## β-Ga2O3 (space group C2/m), C on O's site next to interstitial Ga, charge +1, at a 3-fold site of O and a 4-fold site of Ga, C1 but nearly Cs symmetry
PBEsol at r2SCAN's lattice results
mean C–Ga distance (defect C to 2 Ga neighbours): 1.853 Å